Simulation summary

gas-phase reaction TeH(SiH3) → TeH + SiH3 / a collision-limit estimate on r2SCAN-D4//PBE0-D3(BJ) (remark: not checked against measurements; spin-orbit coupling is treated only roughly) / log10 of an upper bound on the high-pressure rate constant in s⁻¹ at 200 °C: -10.5 / log10 of an upper bound on the high-pressure rate constant in s⁻¹ at 300 °C: -5.8 / log10 of an upper bound on the high-pressure rate constant in s⁻¹ at 400 °C: -2.5
amorphous InGaZnO4 of low density (5.24 g/cm³), O atom (neighbours Ga at 1.79 Å (which has 4 O), Zn at 2.08 Å (4 O), In at 2.21 Å (6 O), In at 2.28 Å (5 O); 2.61 Å from the defect) at interstitial H (charge -1; as H on metal; nearest metals In at 1.8 Å, Zn at 2.0 Å, Zn at 2.4 Å, Zn at 2.5 Å and In at 3.2 Å) / LAK ΔSCF on r2SCAN geometries (remark: not checked against measurements; a learned potential made the glass; usually not the lowest form at this charge; without the cell's charged background, about 0.2 eV higher per unit of positive charge) / O 1s chemical shift in binding energy, referenced to the average of all O sites in the defect-free film: -0.20 eV
bare RuAl(110), surface Ru atom (bonded to 6 Al and 4 Ru, and to Cl of the adsorbate; 0.1 Å above the adsorbate-free surface's top heavy atom; one of 3 alike) beside reacted GaCl3 (split into ClGa (on Ru) and 2 × Cl (on Al and Ru)), coverage 1.00 per nm² / RPBE ΔSCF on r2SCAN+rVV10 geometries (remark: its lab check passed, but had no case like this; its calibration, in a metal, may not carry over; other products may be lower) / binding energy of the Ru 3d5/2 photoemission line (zero at the Fermi level, calibrated using one measured line): 278.68 eV
monoclinic HfO2, Sc_Hf, charge -1, defect conc. 1E20 cm-3, w/o free-carrier scattering / r2SCAN + T-matrix and Boltzmann transport (remark: this method missed its lab check on dopants that give free carriers; the defect's scattering is probably a little low; the host's anharmonic force constants fit less well than usual) / mode-averaged phonon-defect scattering rate at ν = 1.5 THz: 0.74 ns⁻¹ / mode-averaged phonon-defect scattering rate at ν = 2 THz: 2.2 ns⁻¹ / mode-averaged phonon-defect scattering rate at ν = 3 THz: 14 ns⁻¹ / mode-averaged phonon-defect scattering rate at ν = 4 THz: 43 ns⁻¹ / mode-averaged phonon-defect scattering rate at ν = 6 THz: 53 ns⁻¹ / mode-averaged phonon-defect scattering rate at ν = 8 THz: 46 ns⁻¹
Rh-site S at the [1-10] symmetric tilt Σ3 (111) grain boundary in CsCl-type RhAl, one solute per 0.61 nm² of boundary area / DFT (r2SCAN) (remark: not checked against measurements; a lower, rearranged form isn't counted; the fracture surfaces are metastable) / Rice-Wang change in work of separation per solute atom, solute at its most stable site on either fracture surface (negative if embrittling): -3.11 eV / segregation-induced change in ideal work of fracture per unit area, solute at its most stable site on either fracture surface: -0.81 J m⁻² / surface segregation energy from a substitutional site in bulk RhAl, solute at its most stable site on either fracture surface (negative if bound): -4.98 eV
bare (0001) surface of α-Al2O3, I atom (in I3Ti; bonded to Ti, and to Al of the surface; one of 3 alike) of reacted TiI4 (split into I3Ti (on Al and O) and I (on Al)), surface coverage 0.73 nm⁻² / HSE06 ΔSCF on r2SCAN+rVV10 geometries (remark: not checked against measurements; other products may be lower; less sure, as electrons probably drifted into a level that the hole pulls down) / core-level I 3d5/2 binding-energy shift (relative to I bonded to Ti in gaseous titanium tetraiodide): -0.77 eV
bare W(110) surface, tetrakis(dimethylamido)hafnium adsorbed on a full inhibitor layer of butanethiol (bound by BuSH → C4H9* + S* + ½ H2; 2.7 per nm²), less one molecule per cell,, in-plane cell area 1.48 nm² / r2SCAN+rVV10 (remark: not checked against measurements; the inhibitors move aside, over an unknown barrier) / E_ads of the molecule (negative = bound): -1.16 eV
O_i in a-In-Ga-Zn-O (In:Ga:Zn = 1:1:2), average over sites, Fermi energy at the conduction band bottom, with respect to ½O2 / hybrid DFT (HSE06) (remark: a learned potential made the glass; not checked against measurements, and a related check on crystals missed) / E_form, charge state 0: 0.92 eV / E_form, charge state -2: -1.09 eV
the gas-phase dissociative ionization e⁻ + TiOF → TiF⁺ + O + 2 e⁻ / CCSD(T)//ωB97X-D3(BJ) (remark: not checked against measurements; some of this molecule's thresholds have a large triples correction) / thermochemical threshold E_th(0 K): 13.95 eV
Ir (Fm-3m), randomly distributed C interstitials, 2.9 defects per 100 lattice sites, static lattice, directionally averaged / LDA + Kubo-Greenwood on PBEsol geometries (remark: not checked against measurements; spin-orbit coupling, which is left out, would probably raise it) / residual (zero-temperature) resistivity: 6.2 micro-ohm cm / residual resistivity per unit defect concentration: 2.1 μΩ cm per % of sites
monoclinic Ga2O3, S_O, ground-state configuration in each charge state / DD-r2SCAN (remark: not checked against measurements) / lowest principal value of the defect elastic dipole, q = +2, Fermi energy at the valence-band maximum (expansion positive): 3.6 eV / second-largest principal value of the elastic dipole tensor P_ij at q = +2 with the Fermi level at the valence band edge (positive sign for expansion): 16.9 eV / most positive principal value of the elastic dipole tensor for charge state +2, Fermi level pinned at the VBM (positive for an expansive defect): 22.3 eV
amorphous indium gallium zinc oxide with an atomic ratio of In:Ga:Zn = 5:1:3, O atom (bonded to 1 In, 1 Ga and 1 Zn at 1.85 to 2.13 Å), no defects, quench #1 / DFT (r2SCAN) (remark: such values missed their lab check; a learned potential made the glass) / ¹⁷O quadrupolar coupling constant C_Q: 4.41 MHz / η_Q: 0.42
sp²-hybridized amorphous BN, reaction B-N + NH3 → B-NH2 + H-N of one molecule with one B-N bond, arithmetic mean across 3 typical bonds / r2SCAN on r2SCAN+rVV10 geometries (remark: barely checked against measurements; the glass is a bond-switching model; probably about 0.2 eV too low, to judge by coupled cluster on molecules; at some sites the attacked bond doesn't fully break) / energy of the transition state with respect to the separated reactants (free molecule and glass): 2.08 eV
the gas-phase reaction MoFCl4 → MoFCl3 + Cl / ωB97M-V//PBE0-D3(BJ) / bond dissociation energy at 298 K (as an enthalpy): 190.1 kJ/mol / Gibbs energy change on reaction at 298 K and 1 bar: 148 kJ/mol / Gibbs energy change on reaction at 500 K and 1 bar: 119 kJ/mol / Gibbs energy change on reaction at 700 K and 1 bar: 91 kJ/mol
freestanding (101)-oriented ZrO2 thin film 6 cation layers thick, cut from the ferroelectric orthorhombic Pca2_1 phase, polar along c, each face carrying 3 H2O per 37 Å² cell, with 1 H⁺ fewer on the positive face and 1 more on the negative face / one-shot HSE06 on r2SCAN+rVV10 orbitals and geometries (remark: not checked against measurements; sensitive to the arrangement of H; the k-mesh can miss a band edge) / IP of the P+ surface: 7.53 eV / ionization potential of the negatively polarized surface: 6.28 eV / EA (positive polar face): 1.97 eV / E_ea (negatively polarised face): 0.73 eV / theoretical E_gap (counting any surface states): 5.5 eV
N in place of O at the 180° domain wall on (010) in polar orthorhombic (Pca21) HfO2, with the tetragonal pattern kept and the polar layers in register, charge -1, defect at (0.25, 0.25, 0.25) of the non-polar parent's cell, 4-fold O site, one defect per 53 Å² of wall, wall moving with oxygen staying in its cation tetrahedron / LDA on r2SCAN+rVV10 geometries (remark: not checked against measurements) / barrier to domain-wall motion in the defect-free reference, same wall area: 0.191 eV
the reaction Hf(NH)I2* → Hf(HI)NI* on Hf/N-terminated HfN(100) / rev-vdW-DF2 (remark: this method puts whole depositions too far uphill; the program warned about an electronic state) / ΔE of reaction with adsorbates at infinite separation: 2.64 eV
reaction [Pd(H2O)4]²⁺ + C5H7O2⁻ ⇌ [Pd(C5H7O2)(H2O)2]⁺ + 2 H2O in aqueous solution, ligand, in any protonation state: acetylacetonate / LC-ωPBE-D3(BJ)/SMD//B3LYP-D4 with no outer waters (remark: the same calculation in ωB97M-V/SMD missed its lab check; the method's mean absolute error on like measurements is 8.8 log units; a structure keeps a stray imaginary mode) / lg K for complex formation at 25 °C: 28.1
SiCl3CH2CHCH2 adsorbed on the Ni/Si-terminated NiSi(111) surface / detailed balance with unit sticking on optB88-vdW//rev-vdW-DF2 (remark: the same calculation in rev-vdW-DF2 missed its lab check on binding energies) / log10 of the desorption rate constant in s⁻¹ at 200 °C: 0.1 / log10 of the desorption rate constant in s⁻¹ at 300 °C: 3.4 / log10 of the desorption rate constant in s⁻¹ at 400 °C: 5.7
single Ru adatom on a single pseudomorphic layer of Ni on Co(0001) / RPBE (remark: the same calculation in r2SCAN+rVV10 missed its lab check on metal adatoms; the added element's arrangement is assumed) / E_ads (vs. isolated atom, negative = bound): -3.780 eV
ZrO2:Sc (Pca2₁, 6.25% cation-site substitution, 1.56% of O sites vacant for charge balance), ε = -3% (biaxial), (001) film, Zr30Sc2O63 SQS supercell, uniform P reversal, spacer and polar layers trading places / DFT (LDA) (remark: not checked against measurements) / activation barrier for ferroelectric switching: 33.3 meV per formula unit / reaction energy of polarization switching, E_final − E_initial, without dopant rearrangement: 20.4 meV per formula unit / c-axis spontaneous polarization, half the polarization change on switching: 58.5 μC cm⁻²
gaseous SiH(OMe)2, name: hydridodimethoxosilicon / ωB97X-D3(BJ) / Hirshfeld charge of the silicon atom: 0.36 e / Hirshfeld atomic charge of the terminal H on the Si centre: -0.07 e / lowest net charge (Hirshfeld) on an individual methoxido ligand: -0.15 e / maximum Hirshfeld charge among the OMe ligands: -0.14 e / Hirshfeld spin density on Si: 0.70 / Hirshfeld spin population on the terminal H atom bonded to the central Si: 0.09
amorphous Si3N4 surface with 4.3 NH2 nm⁻² and 4.3 NH nm⁻², reaction N-H* + MoO2(acac)2 → N-MoO2(acac)* + Hacac (MoO2(acac)2 = bis(acetylacetonato)dioxomolybdenum) at a full inhibitor layer of acetylacetone (enol) (bound by Hacac + NH2* → C5H7O2* + NH3; 3.4 per nm²), 1.16 nm² slab cell, gas phase at 10 Pa / transition-state theory on r2SCAN+rVV10 (remark: not checked against measurements; from a constrained structure, not a true saddle; its edge-sharing tetrahedra may be unusually reactive; one patch of a glass that a learned potential made; the slab has a lower form; with estimated vibrations) / lg of the reactive collision probability at the surface at 250 °C: -40.9
layer of adsorbed acetylacetonate ligands on the Al/Sc-terminated Al3Sc(111) surface, 2.03 nm² cell, acac: acetylacetonate / rev-vdW-DF2 (remark: not checked against measurements) / adlayer formation energy per adsorbate at 3.9 nm⁻², from CH4(g), H2O(g) and H2(g): 3.62 eV
In at the Cu/TiN coincidence phase boundary with (111) planes facing each other and Ti-terminated TiN, one solute atom per 0.66 nm², with TiN strained -2.4% and -2.4% to fit a 4:3 surface-cell match at 30° rotation / DFT-PBEsol (remark: the same calculation in r2SCAN missed its lab check; an idealized interface, with no sites tried inside the TiN; the conductor would break within itself first) / Rice-Wang change in work of separation per solute atom, solute on the Cu fracture surface (negative if embrittling): -1.02 eV
tetragonal P4mm BaTiO3(001) ferroelectric capacitor with Ag(001) electrodes under short-circuit boundary conditions, 17 cation planes thick, ending in TiO2, fcc Ag strained to fit the film, abrupt single-domain model / TASK on r2SCAN+rVV10 geometries (remark: the same calculation in HSE06 missed its lab check; sensitive to the k-mesh; sensitive to spin; carriers spilled into the film in r2SCAN+rVV10, so barriers and fields reflect a pinned band edge, not the interface) / n-type Schottky barrier with polarisation pointing away from the interface: -0.16 eV / Schottky barrier for electrons Φ_Bn (P toward the contact): -0.23 eV / hole injection barrier at the electrode from which the polarization points away: 2.76 eV / hole Schottky barrier height with polarization pointing toward the interface: 2.82 eV
gaseous SiMe3(OPh), name: trimethyl(phenoxy)silane / ωB97M-V//ωB97X-D3(BJ) / C 2p contribution to the hole orbital after ionisation without geometry relaxation: 83 % / O 2p contribution to the hole orbital after ionisation without geometry relaxation: 14 % / root-mean-square (RMS) radius of the orbital from which the electron is removed in vertical ionization: 1.9 angstrom
loss of O⁻ from PbOCl2 on gas-phase electron attachment to leave neutral PbCl2 / B2GP-PLYP-D3(BJ)//ωB97X-D3(BJ) (remark: not checked against measurements) / thermochemical threshold E_th(0 K): -0.53 eV
a-SiO2 with an OH site density of 4.1 sites/nm², reaction O-[C4H12NSi]* + HfCp(OMe)3 → O-Hf(C5H5)(OMe)2* + [C4H12NSi]OMe (HfCp(OMe)3 = (cyclopentadienyl)trimethoxohafnium) at a full inhibitor layer of bis(dimethylamino)dimethylsilane (bound by SiMe2(NMe2)2 + H* → SiC4H12N* + C2H7N; 2.1 per nm²), 1.45 nm² slab cell, gas phase at 10 Pa / transition-state theory on rev-vdW-DF2//r2SCAN+rVV10 (remark: not checked against measurements; an unconfirmed saddle; one patch of a glass that a learned potential made; the slab has a lower form; with estimated vibrations) / base-10 logarithm of the unimolecular rate constant from the adsorbed state in s⁻¹ at 250 °C: -7.9
solid Ti(hmds)2Cl2, molecular solid, space group P212121, 4 formula units in the primitive cell / r2SCAN-D4//rev-vdW-DF2 (remark: the same calculation in rev-vdW-DF2 missed its lab check on differences between like compounds) / ΔE_sub (static, no vibrations): 104.3 kJ/mol / estimated sublimation enthalpy ΔH_sub at 298 K (static ΔE_sub − 2RT): 99.3 kJ/mol / dispersion component (D4) of the static energy of sublimation: 77.9 kJ/mol
[RuO2F(OH)(H2O)] (solvent: water), trigonal bipyramidal, triplet / ωB97M-V/SMD//B3LYP-D4 with no outer waters / Ru IAO atomic charge: 1.85 e / partial charge of the coordinated fluorine atom in the intrinsic atomic orbital basis: -0.62 e / mean IAO charge per oxido ligand: -0.53 e / net charge on the water ligand from IAO population analysis: 0.22 e / OH ligand charge (IAO): -0.38 e / partial charge on the most positive H atom from intrinsic atomic orbital analysis: 0.454 e
reaction AlH(hfac)* → Al(hfac)* + H* on Ru(0001), hfac: hexafluoroacetylacetonate / harmonic transition-state theory on rev-vdW-DF2 (remark: this method missed its lab check on barriers) / base-10 logarithm of the forward reaction rate constant in s⁻¹ at 200 °C: 12.8 / base-10 logarithm of the forward reaction rate constant in s⁻¹ at 300 °C: 12.8 / base-10 logarithm of the forward reaction rate constant in s⁻¹ at 400 °C: 12.9 / log10 of the reverse rate constant in s⁻¹ at 300 °C, per site at unit coverages: 10.6